Relaxed structures from a DFT study of interstitial H near the interface of nitrided SiO2 on 4H-SiC(11-20)

They can include metastable forms and reference structures, such as a clean host or a free molecule. Learned potentials proposed many of the starting structures, and made any amorphous part.

A periodic cell (C68H5N12O60Si107, charge +1), relaxed in r2SCAN:
252
Lattice="10.6618 0 0 0 10.0772 0 0.2082 1.0451 27.3764" pbc="T T T"
Si 2.633 0.172 0.594
C 2.723 2.133 0.56
Si 0.949 2.883 0.631
Si 8.015 0.403 0.722
Si 9.95 5.388 0.679
Si 6.195 7.818 0.707
C 6.302 9.691 0.7
Si 6.267 2.856 0.778
Si 4.586 5.288 0.774
Si 0.933 7.844 0.769
N 7.852 2.153 0.909
N 0.874 4.645 0.856
N 6.21 4.608 0.898
N 4.622 7.04 0.909
N 10.008 7.138 0.901
N 1.004 9.607 0.852
C 0.041 2.13 2.132
C 8.933 4.67 2.125
C 3.617 9.661 2.128
Si 0.073 0.241 2.166
Si 5.374 0.266 2.195
C 5.347 2.149 2.244
Si 3.582 2.747 2.197
Si 8.911 2.78 2.171
C 3.581 4.644 2.22
Si 1.819 5.276 2.202
Si 7.164 5.287 2.194
C 1.872 7.156 2.223
C 7.202 7.174 2.153
Si 3.643 7.755 2.205
Si 8.977 7.802 2.178
C 8.961 9.703 2.157
Si 2.718 0.22 3.705
Si 8.068 0.251 3.729
C 2.693 2.12 3.726
Si 0.918 2.754 3.716
Si 9.82 5.285 3.723
Si 6.296 7.801 3.728
C 0.937 9.688 3.741
C 6.285 9.693 3.728
C 8.063 2.153 3.75
Si 6.27 2.769 3.757
C 0.933 4.647 3.753
C 6.283 4.663 3.76
Si 4.493 5.277 3.758
C 4.515 7.177 3.768
C 9.828 7.186 3.751
Si 0.955 7.796 3.752
Si 0.059 0.241 5.276
Si 5.393 0.241 5.266
C 0.049 2.135 5.275
C 5.38 2.136 5.288
Si 3.599 2.752 5.268
Si 8.938 2.764 5.283
C 3.603 4.642 5.293
C 8.938 4.653 5.277
Si 1.826 5.275 5.285
Si 7.163 5.286 5.286
C 1.84 7.171 5.292
C 7.173 7.18 5.278
Si 3.618 7.798 5.286
Si 8.947 7.802 5.281
C 3.613 9.687 5.265
C 8.944 9.691 5.278
C 2.715 2.134 6.82
C 8.047 2.139 6.829
Si 0.939 2.757 6.808
Si 6.269 2.763 6.817
C 0.94 4.646 6.836
C 6.274 4.652 6.83
Si 4.496 5.279 6.821
Si 9.829 5.282 6.814
C 4.502 7.174 6.832
C 9.834 7.176 6.825
Si 0.948 7.797 6.818
Si 6.279 7.802 6.808
C 0.947 9.685 6.827
C 6.276 9.689 6.813
Si 2.721 10.317 6.807
Si 8.053 10.322 6.811
C 7.17 7.177 8.35
Si 5.386 10.322 8.341
C 5.378 2.139 8.355
C 10.713 2.132 8.354
Si 3.604 2.759 8.354
Si 8.935 2.759 8.36
C 3.605 4.648 8.368
C 8.941 4.648 8.365
Si 1.832 5.279 8.363
Si 7.164 5.285 8.356
C 1.839 7.17 8.361
Si 3.614 7.8 8.359
Si 8.945 7.799 8.35
C 3.609 9.689 8.359
C 8.943 9.688 8.359
Si 10.719 10.314 8.361
C 2.711 2.135 9.911
C 8.037 2.138 9.907
Si 0.934 2.748 9.881
Si 6.262 2.765 9.882
C 0.939 4.639 9.932
C 6.272 4.654 9.901
Si 4.502 5.285 9.889
Si 9.82 5.279 9.901
C 4.508 7.18 9.907
C 9.838 7.171 9.894
Si 0.954 7.786 9.888
Si 6.287 7.805 9.879
C 0.95 9.675 9.92
C 6.276 9.691 9.879
Si 2.725 10.314 9.9
Si 8.052 10.32 9.889
C 10.681 2.11 11.4
C 5.383 2.151 11.422
Si 3.601 2.761 11.442
C 3.631 4.655 11.448
Si 1.874 5.265 11.428
Si 7.144 5.295 11.433
C 1.849 7.161 11.434
C 7.177 7.188 11.417
Si 3.637 7.804 11.446
Si 8.96 7.804 11.419
C 8.934 9.692 11.44
Si 5.403 10.326 11.408
Si 8.9 2.749 11.453
C 8.918 4.644 11.451
C 3.612 9.698 11.454
Si 10.708 10.287 11.452
Si 0.875 2.576 12.938
C 8.015 2.135 13.041
C 2.666 2.152 13.029
Si 6.245 2.784 12.976
C 0.891 4.619 13.02
C 6.268 4.673 13.021
Si 4.496 5.309 12.996
Si 9.787 5.306 12.967
C 4.558 7.189 13.016
C 9.886 7.181 12.964
Si 0.989 7.81 12.968
Si 6.326 7.81 12.973
C 6.293 9.705 12.954
Si 2.718 10.336 12.999
Si 8.069 10.305 13.007
C 0.951 9.691 13.071
H 0.898 4.098 14.004
N 10.573 2 14.302
N 5.214 2.169 14.255
N 3.482 4.657 14.314
N 7.321 7.146 14.279
N 2.028 7.186 14.258
N 9.008 9.587 14.348
Si 8.927 7.831 14.446
Si 5.361 10.483 14.376
Si 8.982 2.767 14.536
Si 3.632 2.886 14.478
Si 7.229 5.389 14.481
Si 1.974 5.507 14.513
Si 3.629 7.874 14.481
C 3.664 9.723 14.487
C 8.997 4.677 14.563
Si 10.598 10.318 14.575
H 3.15 10.069 15.394
O 6.368 10.147 15.579
O 0.931 5.21 15.738
H 8.435 2.262 15.812
O 6.446 4.934 15.814
O 9.641 7.131 15.755
Si 9.966 5.527 15.941
O 4.189 7.327 15.898
O 3.12 2.545 15.994
O 0.448 9.9 16.081
O 4.142 4.689 17.123
Si 5.726 5.057 17.244
Si 6.402 10.032 17.166
Si 3.325 3.328 17.43
O 9.542 5.057 17.418
Si 4.636 7.611 17.432
O 5.131 9.138 17.597
O 7.774 9.34 17.588
Si 0.532 9.98 17.727
O 6.413 1.431 17.767
O 5.835 6.577 17.764
O 0.383 1.457 18.108
O 1.886 3.585 18.084
O 6.394 4.008 18.261
O 1.96 9.453 18.27
O 3.41 7.346 18.441
O 4.216 2.503 18.505
O 10.078 9.147 18.565
Si 5.826 2.568 18.727
Si 0.933 2.662 19.021
Si 9.867 5.025 19.01
Si 8.524 9.283 19.017
O 0.43 6.045 19.319
Si 2.745 8.515 19.345
O 10.307 3.534 19.448
O 7.883 8.021 19.791
O 8.606 5.496 19.912
O 8.263 10.594 19.939
O 3.962 9.296 20.055
O 6.301 2.325 20.23
O 1.805 2.146 20.27
O 1.782 7.914 20.496
Si 0.657 6.792 20.748
Si 8.425 6.87 20.779
Si 7.208 1.203 20.973
O 9.896 7.411 21.228
Si 4.565 9.772 21.477
O 6.15 10.141 21.457
Si 2.348 1.826 21.749
O 3.746 1.036 21.818
O 1.034 5.713 21.897
O 7.458 6.633 22.038
O 8.06 1.962 22.122
O 1.178 0.959 22.468
O 4.3 8.583 22.537
O 2.644 3.161 22.619
O 9.69 4.111 22.64
O 7.008 4.22 22.934
Si 8.331 3.279 23.04
Si 0.184 5.153 23.166
Si 6.837 5.795 23.297
O 5.3 6.303 23.557
Si 4.94 7.881 23.843
O 10.176 6.363 23.971
O 6.393 8.533 24.054
Si 1.022 10.837 24.067
Si 2.318 3.388 24.19
O 1.212 4.546 24.244
O 10.133 10.717 24.432
O 1.909 9.582 24.524
O 8.588 2.79 24.57
O 7.688 5.982 24.672
O 1.648 2.056 24.814
O 8.887 8.26 25.049
O 7.559 10.526 25.018
O 3.607 3.739 25.083
Si 9.096 6.66 25.115
O 4.01 8.22 25.137
Si 8.896 1.333 25.192
Si 7.431 8.936 25.195
Si 2.851 9.17 25.769
Si 4.046 3.993 26.613
O 9.537 6.123 26.58
O 6.905 8.397 26.622
O 3.393 10.49 26.614
O 9.174 1.318 26.78
O 5.598 3.475 26.828
H 0.409 3.618 26.776
O 4.112 5.621 26.843
O 1.89 8.366 26.798
H 5.971 11.083 27.185

A periodic cell (C68H5N12O60Si107, charge +1), relaxed in r2SCAN:
252
Lattice="10.6618 0 0 0 10.0772 0 0.2082 1.0451 27.3764" pbc="T T T"
Si 2.633 0.178 0.59
C 2.724 2.139 0.557
Si 0.949 2.889 0.628
Si 8.015 0.408 0.722
Si 9.951 5.394 0.675
Si 6.196 7.824 0.704
C 6.301 9.697 0.697
Si 6.268 2.862 0.774
N 0.875 4.652 0.85
Si 4.587 5.295 0.769
Si 0.932 7.851 0.766
N 1.004 9.614 0.848
N 7.853 2.159 0.906
N 6.211 4.614 0.894
N 4.623 7.046 0.904
N 10.008 7.145 0.898
C 0.041 2.137 2.13
C 8.934 4.677 2.121
C 3.617 9.668 2.125
Si 0.073 0.249 2.163
Si 5.374 0.273 2.192
C 5.347 2.156 2.241
Si 3.582 2.754 2.193
Si 8.912 2.787 2.168
C 3.582 4.651 2.215
Si 1.819 5.283 2.195
Si 7.164 5.294 2.19
C 1.873 7.163 2.218
C 7.203 7.181 2.15
Si 3.644 7.763 2.2
Si 8.977 7.809 2.174
C 8.96 9.71 2.156
Si 2.718 0.229 3.702
Si 8.067 0.258 3.726
C 2.693 2.128 3.724
C 8.063 2.161 3.748
Si 0.918 2.762 3.714
C 0.934 4.654 3.745
Si 9.821 5.293 3.718
C 9.829 7.194 3.747
Si 0.956 7.804 3.746
Si 6.296 7.809 3.724
C 0.937 9.697 3.736
C 6.285 9.701 3.725
Si 6.271 2.777 3.754
C 6.284 4.671 3.756
Si 4.494 5.284 3.752
C 4.516 7.185 3.763
Si 5.393 0.25 5.263
Si 0.058 0.25 5.271
C 0.049 2.144 5.275
C 5.381 2.145 5.287
Si 3.599 2.762 5.265
Si 8.938 2.773 5.281
C 3.603 4.651 5.287
C 8.938 4.662 5.272
Si 1.826 5.284 5.275
Si 7.163 5.294 5.281
C 1.84 7.181 5.285
C 7.174 7.188 5.274
Si 3.619 7.807 5.281
Si 8.948 7.811 5.277
C 3.613 9.696 5.262
C 8.944 9.7 5.276
C 2.715 2.144 6.819
C 8.048 2.149 6.829
Si 0.94 2.769 6.807
Si 6.27 2.772 6.815
C 0.941 4.656 6.82
C 6.274 4.661 6.825
Si 4.497 5.288 6.815
Si 9.829 5.292 6.807
C 4.504 7.184 6.826
C 9.835 7.186 6.819
Si 0.949 7.807 6.81
Si 6.28 7.81 6.804
C 0.946 9.697 6.822
C 6.276 9.698 6.811
Si 2.721 10.328 6.803
Si 8.052 10.332 6.808
Si 1.831 5.287 8.345
C 1.84 7.181 8.349
C 7.172 7.186 8.345
Si 8.947 7.808 8.346
Si 5.387 10.331 8.339
Si 10.717 10.333 8.35
C 5.38 2.147 8.354
C 10.714 2.149 8.363
Si 3.606 2.771 8.352
Si 8.935 2.772 8.361
C 3.607 4.658 8.36
C 8.94 4.659 8.358
Si 7.165 5.293 8.351
Si 3.616 7.808 8.354
C 3.608 9.699 8.357
C 8.944 9.699 8.357
C 2.711 2.145 9.913
C 8.041 2.147 9.913
Si 0.943 2.771 9.893
Si 6.263 2.775 9.883
C 0.942 4.659 9.901
C 6.277 4.662 9.896
Si 4.505 5.291 9.884
Si 9.824 5.287 9.891
C 4.513 7.187 9.899
C 9.841 7.182 9.889
Si 0.957 7.808 9.87
Si 6.289 7.81 9.875
C 0.949 9.691 9.903
C 6.277 9.699 9.878
Si 2.728 10.327 9.897
Si 8.048 10.329 9.885
C 10.677 2.102 11.416
C 5.379 2.162 11.424
Si 3.591 2.781 11.44
C 8.93 4.649 11.449
C 3.62 4.673 11.434
Si 1.86 5.341 11.389
Si 7.148 5.294 11.432
C 1.86 7.231 11.405
C 7.175 7.189 11.414
Si 3.647 7.816 11.437
Si 8.957 7.801 11.416
C 3.624 9.707 11.449
C 8.922 9.688 11.438
Si 5.41 10.338 11.409
Si 10.681 10.266 11.412
Si 8.9 2.758 11.465
Si 0.863 2.127 13.006
C 2.685 2.124 13.047
C 8.017 2.13 13.047
Si 6.242 2.788 12.978
C 6.263 4.67 13.015
C 0.966 4.889 12.969
Si 4.48 5.307 12.994
Si 9.826 5.318 12.958
C 4.551 7.19 13.013
C 9.887 7.202 12.958
Si 1.002 7.822 12.968
Si 6.319 7.803 12.972
C 6.293 9.704 12.957
Si 2.77 10.307 13.01
Si 8.064 10.299 13.013
C 0.949 9.742 13.083
H 1.23 3.847 13.181
N 5.214 2.171 14.258
N 3.468 4.653 14.307
N 7.313 7.127 14.274
N 2.023 7.217 14.275
N 10.532 1.915 14.383
Si 8.916 7.8 14.444
N 8.983 9.556 14.361
Si 5.372 10.487 14.389
Si 8.969 2.771 14.547
Si 3.635 2.902 14.495
C 9.014 4.668 14.543
Si 7.235 5.371 14.472
Si 1.91 5.499 14.46
Si 3.627 7.859 14.495
C 3.684 9.71 14.506
Si 10.553 10.247 14.647
H 3.157 10.067 15.401
O 6.382 10.154 15.59
O 0.93 5.189 15.735
O 9.633 7.107 15.75
H 8.395 2.292 15.82
O 6.47 4.906 15.814
Si 9.98 5.502 15.932
O 4.21 7.311 15.901
O 3.13 2.533 16.005
O 0.429 9.817 16.126
O 4.16 4.676 17.125
Si 5.746 5.036 17.242
Si 6.417 10.021 17.177
Si 3.331 3.323 17.436
O 9.536 5.038 17.409
Si 4.658 7.589 17.435
O 5.153 9.115 17.604
O 7.797 9.338 17.598
O 6.417 1.413 17.791
O 5.861 6.557 17.76
Si 0.537 9.942 17.768
O 0.401 1.43 18.107
O 1.89 3.575 18.087
O 6.407 3.99 18.266
O 1.97 9.419 18.291
O 4.219 2.497 18.516
O 3.437 7.321 18.451
O 10.084 9.127 18.62
Si 5.828 2.557 18.74
Si 0.936 2.647 19.018
Si 9.864 5.005 18.999
Si 8.523 9.27 19.041
O 0.429 6.022 19.313
O 10.303 3.513 19.435
Si 2.764 8.481 19.358
O 7.872 8.007 19.803
O 8.605 5.479 19.905
O 8.258 10.582 19.958
O 3.973 9.275 20.066
O 6.298 2.317 20.246
O 1.805 2.137 20.272
O 1.796 7.877 20.502
Si 0.658 6.765 20.743
Si 8.424 6.849 20.779
Si 7.203 1.194 20.989
O 9.898 7.388 21.223
Si 4.564 9.76 21.489
O 6.148 10.132 21.476
Si 2.347 1.818 21.75
O 3.741 1.023 21.822
O 1.033 5.687 21.894
O 7.46 6.611 22.04
O 8.057 1.951 22.137
O 1.174 0.956 22.47
O 4.296 8.573 22.549
O 2.647 3.153 22.619
O 9.681 4.105 22.641
O 7 4.207 22.948
Si 8.327 3.271 23.049
Si 0.18 5.14 23.165
Si 6.836 5.783 23.303
O 5.301 6.296 23.566
Si 4.941 7.873 23.852
O 10.179 6.357 23.967
O 6.395 8.526 24.055
Si 1.026 10.831 24.069
Si 2.32 3.382 24.189
O 1.205 4.532 24.245
O 10.139 10.711 24.44
O 1.918 9.577 24.52
O 8.594 2.787 24.579
O 7.691 5.976 24.674
O 1.657 2.047 24.816
O 8.89 8.256 25.042
O 7.564 10.522 25.015
O 3.607 3.743 25.08
Si 9.099 6.656 25.111
O 4.016 8.216 25.148
Si 8.901 1.329 25.195
Si 7.436 8.933 25.193
Si 2.856 9.169 25.77
Si 4.046 3.998 26.609
O 9.54 6.125 26.577
O 6.912 8.4 26.622
O 3.395 10.492 26.614
O 9.176 1.315 26.783
O 5.598 3.48 26.825
H 0.409 3.622 26.774
O 4.113 5.627 26.839
O 1.889 8.37 26.796
H 5.972 11.089 27.182

A periodic cell (C68H5N12O60Si107, charge +1), relaxed in r2SCAN:
252
Lattice="10.6618 0 0 0 10.0772 0 0.2082 1.0451 27.3764" pbc="T T T"
Si 2.63 0.171 0.591
C 2.72 2.131 0.559
Si 0.945 2.882 0.628
Si 8.012 0.401 0.719
Si 9.946 5.387 0.675
Si 6.192 7.817 0.705
C 6.298 9.691 0.699
Si 6.264 2.855 0.777
Si 4.583 5.287 0.774
Si 0.93 7.843 0.765
N 1 9.606 0.849
N 7.849 2.152 0.908
N 0.871 4.644 0.852
N 6.207 4.607 0.898
N 4.619 7.038 0.909
N 10.005 7.137 0.899
C 0.037 2.129 2.13
C 8.929 4.669 2.123
C 3.613 9.66 2.127
Si 0.07 0.24 2.163
Si 5.37 0.265 2.193
C 5.343 2.148 2.243
Si 3.578 2.745 2.195
Si 8.908 2.779 2.169
C 3.577 4.643 2.221
Si 1.814 5.274 2.197
Si 7.16 5.286 2.193
C 1.868 7.155 2.219
C 7.199 7.173 2.152
Si 3.639 7.754 2.204
Si 8.973 7.801 2.175
C 8.957 9.702 2.155
Si 2.714 0.219 3.704
Si 8.064 0.249 3.727
C 2.689 2.119 3.726
C 8.059 2.152 3.749
Si 0.914 2.753 3.714
C 0.929 4.646 3.747
Si 9.816 5.284 3.719
C 9.824 7.185 3.749
Si 0.951 7.795 3.747
Si 6.292 7.8 3.727
C 0.933 9.688 3.738
C 6.281 9.692 3.727
Si 6.266 2.768 3.756
C 6.279 4.662 3.76
Si 4.489 5.276 3.759
C 4.511 7.176 3.767
Si 0.055 0.241 5.274
Si 5.389 0.24 5.265
C 0.045 2.135 5.274
C 5.376 2.135 5.288
Si 3.595 2.751 5.267
Si 8.934 2.763 5.282
C 3.597 4.641 5.298
C 8.932 4.652 5.274
Si 1.819 5.274 5.277
Si 7.158 5.285 5.285
C 1.835 7.171 5.287
C 7.169 7.178 5.277
Si 3.614 7.797 5.285
Si 8.944 7.802 5.279
C 3.609 9.686 5.264
C 8.94 9.69 5.276
C 2.712 2.134 6.82
C 8.042 2.138 6.827
Si 0.935 2.757 6.808
Si 6.266 2.76 6.816
C 0.935 4.646 6.822
C 6.265 4.65 6.831
Si 4.491 5.277 6.826
Si 9.822 5.283 6.809
C 4.498 7.172 6.833
C 9.83 7.176 6.822
Si 0.944 7.799 6.812
Si 6.275 7.801 6.808
C 0.943 9.687 6.825
C 6.273 9.688 6.812
Si 2.718 10.315 6.806
Si 8.05 10.321 6.81
Si 1.82 5.282 8.346
Si 8.942 7.801 8.348
Si 5.387 10.319 8.343
C 5.378 2.137 8.358
C 10.707 2.134 8.355
Si 3.602 2.753 8.354
Si 8.93 2.758 8.359
C 3.6 4.647 8.39
C 8.925 4.648 8.356
Si 7.155 5.285 8.353
C 1.835 7.174 8.353
C 7.165 7.176 8.351
Si 3.609 7.797 8.357
C 3.609 9.683 8.358
C 8.94 9.689 8.358
Si 10.715 10.318 8.36
C 2.701 2.117 9.895
C 8.043 2.14 9.912
Si 0.92 2.748 9.892
Si 6.268 2.76 9.885
C 0.914 4.641 9.875
C 6.266 4.653 9.915
Si 4.514 5.297 9.893
Si 9.804 5.28 9.886
C 4.508 7.176 9.917
C 9.835 7.174 9.888
Si 0.948 7.803 9.877
Si 6.292 7.805 9.884
C 0.942 9.686 9.92
C 6.278 9.69 9.881
Si 2.718 10.3 9.896
Si 8.058 10.321 9.895
C 5.389 2.146 11.424
C 10.706 2.135 11.44
Si 3.593 2.68 11.418
C 3.565 4.618 11.427
C 8.928 4.647 11.449
Si 1.751 5.3 11.383
Si 7.166 5.299 11.435
C 1.846 7.184 11.41
C 7.182 7.191 11.42
Si 3.629 7.806 11.447
Si 8.972 7.809 11.424
C 8.943 9.699 11.443
Si 5.408 10.317 11.412
Si 8.921 2.751 11.46
C 3.613 9.698 11.459
Si 10.72 10.314 11.472
H 3.263 4.464 12.49
C 8.027 2.136 13.045
C 2.675 2.152 13.033
Si 0.889 2.724 13.007
Si 6.259 2.766 12.986
C 0.939 4.639 12.97
C 6.3 4.666 13.028
Si 9.844 5.295 12.964
C 4.568 7.208 13.033
C 9.894 7.181 12.96
Si 0.995 7.804 12.972
Si 6.348 7.823 12.981
C 6.303 9.706 12.956
Si 2.708 10.338 13.01
Si 8.083 10.309 13.014
Si 4.612 5.381 13.13
C 0.955 9.688 13.078
N 2.023 7.124 14.234
N 10.585 2.015 14.325
N 5.235 2.147 14.264
N 3.51 4.639 14.294
N 7.34 7.15 14.281
Si 1.876 5.399 14.415
Si 8.953 7.833 14.447
N 9.021 9.592 14.351
Si 5.362 10.458 14.384
Si 9.001 2.772 14.548
Si 3.656 2.861 14.478
Si 7.277 5.395 14.491
Si 3.586 7.851 14.506
C 3.655 9.708 14.492
C 9.017 4.677 14.556
Si 10.61 10.338 14.576
H 3.147 10.068 15.398
O 6.365 10.109 15.583
O 0.933 5.163 15.731
O 9.663 7.12 15.75
H 8.42 2.276 15.813
O 6.454 4.942 15.802
Si 9.992 5.51 15.936
O 4.183 7.318 15.912
O 3.135 2.536 15.991
O 0.458 9.899 16.081
O 4.157 4.681 17.108
Si 5.739 5.05 17.238
Si 6.405 10.013 17.172
Si 3.333 3.325 17.424
O 9.544 5.058 17.415
Si 4.638 7.598 17.445
O 5.136 9.123 17.615
O 7.781 9.328 17.591
Si 0.54 9.973 17.725
O 6.416 1.417 17.761
O 5.842 6.566 17.767
O 0.396 1.449 18.113
O 1.898 3.582 18.082
O 6.411 3.995 18.245
O 1.966 9.437 18.265
O 4.226 2.502 18.501
O 3.421 7.332 18.465
O 10.085 9.143 18.567
Si 5.835 2.559 18.718
Si 0.944 2.659 19.019
Si 9.873 5.021 19.005
Si 8.532 9.275 19.019
O 0.434 6.043 19.32
O 10.317 3.532 19.444
Si 2.746 8.509 19.351
O 7.889 8.015 19.793
O 8.612 5.488 19.912
O 8.268 10.586 19.941
O 3.955 9.306 20.061
O 6.309 2.321 20.222
O 1.817 2.147 20.27
O 1.782 7.913 20.503
Si 0.659 6.787 20.75
Si 8.428 6.861 20.779
Si 7.212 1.198 20.97
O 9.897 7.402 21.233
Si 4.565 9.774 21.48
O 6.151 10.14 21.457
Si 2.351 1.827 21.749
O 3.749 1.038 21.833
O 1.038 5.708 21.899
O 7.457 6.626 22.036
O 8.061 1.958 22.121
O 1.178 0.961 22.466
O 4.301 8.58 22.537
O 2.643 3.163 22.62
O 9.687 4.11 22.639
O 7.005 4.215 22.935
Si 8.33 3.275 23.038
Si 0.183 5.15 23.165
Si 6.835 5.79 23.295
O 5.299 6.3 23.556
Si 4.939 7.877 23.841
O 10.176 6.361 23.971
O 6.392 8.529 24.053
Si 1.022 10.836 24.064
Si 2.316 3.387 24.19
O 1.206 4.542 24.248
O 10.134 10.714 24.433
O 1.909 9.58 24.52
O 8.589 2.787 24.568
O 7.686 5.979 24.67
O 1.649 2.052 24.814
O 8.886 8.257 25.049
O 7.559 10.523 25.016
O 3.604 3.74 25.083
Si 9.094 6.657 25.112
O 4.009 8.217 25.137
Si 8.896 1.331 25.189
Si 7.43 8.933 25.194
Si 2.85 9.168 25.765
Si 4.042 3.992 26.612
O 9.532 6.12 26.578
O 6.904 8.396 26.621
O 3.391 10.487 26.613
O 9.172 1.317 26.778
O 5.594 3.474 26.828
H 0.406 3.615 26.774
O 4.107 5.62 26.845
O 1.887 8.365 26.794
H 5.967 11.082 27.183
